First-principles data

| Compound | Symmetry | observed | Theory | Result |
|---|---|---|---|---|
| CsTl7 | R-3m | - | r2SCAN | cell volume per atom 35.1 Å³ per atom |
| beta-gallium(III) selenide | - | band gap 1.98 eV (β, 300 K, indirect, optical absorption) | r2SCAN+rVV10 | computed electronic band gap 1.58 eV |
| LiLaBi2 | P4/nmm | - | r2SCAN+rVV10 | formation energy per atom -0.90 eV/atom |
| YRuRhB2 | Fdd2 | - | PBE | minimum plasma energy ħω_p over all directions 2.66 eV; largest principal value of the plasma frequency tensor 3.82 eV; Fermi velocity (RMS average) 4.75 10⁵ m/s; resistivity scaling figure of merit ρ_0 × λ 23.2 10⁻¹⁶ Ω m²; resistivity–mean free path product along the most favorable axis 17.4 10⁻¹⁶ Ω m²; ρλ along the worst axis 34.0 10⁻¹⁶ Ω m² |
| In2Ta4O11 | R-3c | - | r2SCAN | formation energy per atom -2.69 eV/atom |
| RaMnGaN4 | I-4 | - | HSE06 | computed min. direct gap 1.52 eV |
| NbReSi | P-62m | - | r2SCAN, for the best-conducting or the mean polarisation | lowest plasmon excitation energy (polarization-averaged or polarized along the best-conducting direction) 23.51 eV |
| BaPt2Ge2 | P4/nmm | - | r2SCAN | formation energy per atom -0.81 eV/atom |